Computed values

## gas-phase dissociative ionization e⁻ + TiCp(NH2)3 → TiCp(NH2)2⁺ + NH2 + 2 e⁻
r2SCAN-D4//ωB97X-D3(BJ) results
remark: not checked against measurements
thermodynamic threshold energy at 0 K: 9.31 eV

## isolated neutral Cu–Ir atom pair, lowest electronic state found, head-on collision, by centre-of-mass energy
scalar-relativistic ωB97M-V results
remark: not checked against measurements; lacks spin-orbit coupling, which matters here
classical turning point at 1 eV: 1.827 Å
classical turning point at 3 eV: 1.734 Å
classical turning point at 10 eV: 1.557 Å
classical turning point at 30 eV: 1.340 Å
classical turning point at 100 eV: 1.091 Å

## the gas-phase ion-pair formation e⁻ + InMe2(NHMe) → InMe(NHMe)⁺ + CH3⁻ + e⁻
ωB97M-V//ωB97X-D3(BJ) results
remark: not checked against measurements
thermodynamic threshold energy at 0 K: 8.84 eV

## CHF3 adsorbed on bare C54-TiSi2(001), coverage 0.64 per nm², intact
rev-vdW-DF2 results
remark: not checked against measurements; the thin slab distorts; the surface is metastable, as it has a lower form
E_ads (negative for stable adsorption): -0.40 eV

## gas-phase fragmentation of Si(OSiH₃) into atomic silicon and SiH₃O
PBE0-D3(BJ)//ωB97X-D3(BJ) results
remark: not checked against measurements
bond dissociation energy at 0 K: 5.06 eV

## wurtzite-type AlN with boron on 16.7% of the cation sites, filling adjoining basal planes sequentially, stress-free, Al40B8N48 cell
HSE06 results
remark: the same calculation in r2SCAN+rVV10 missed its lab check
thickness coupling coefficient kt²: 7.5 %

## C (space group Fd-3m), in biaxial tension in (111), equal strains in the plane, free along its normal
RPBE results
remark: not checked against measurements
ideal biaxial strength (first maximum of the true stress): 89.9 GPa
biaxial ε_eng at σ_peak: 20 %

## gaseous SeMe(NCO)⁻, doublet, anion of: (isocyanato)(methyl)selenium
ωB97X-D3(BJ) results
zero-point energy EZP: 1.329 eV
smallest harmonic wavenumber: 32 cm^-1
ω_max (harmonic): 3176 cm^-1